| compound | symmetry | case | theory | density of electronic states g(E) within roughly 0.4 eV on either side of the Fermi level [states/eV per atom] |
|---|---|---|---|---|
| Ga₃PtY₄ | P1 | neutral Ga vacancy defect (VGa) (site 1 of 3), 32-atom host supercell | PBEsol | 0.848 |
| Zr2MoRh | P4/mmm | neutral Mo vacancy, 32-atom cell | PBEsol | 0.884 |
| AlNi₂V | P4/mmm | - | PBEsol | 0.891 |
| Pd₈PtSr₃ | C2/m | substitutional Cd impurity at the Pd site (CdPd) (7-fold site), on 1 of 24 sublattice sites | r2SCAN | 0.565 |